Calculated properties

According to r2SCAN meta-GGA, a Zn atom (bonded to 4 O; 3.61 Å from the defect) at interstitial H (charge +1; as a hydroxyl; nearest metals In at 2.6 Å, In at 2.6 Å, In at 2.7 Å, Ga at 2.8 Å and Ga at 2.8 Å) in a-InGaZnO4 at a low density of 5.53 g/cm³ (remark: not checked against measurements; a learned potential made the glass; includes a lasting rearrangement of the glass; without the cell's charged background, about 0.2 eV higher per unit of positive charge; with the core hole its sign may differ) has a Zn 1s binding energy shift without final-state effects, relative to the Zn average in the defect-free film of 0.20 eV and a Zn 1s binding energy shift without final-state effects, relative to the same atom in the absence of the defect of -0.06 eV.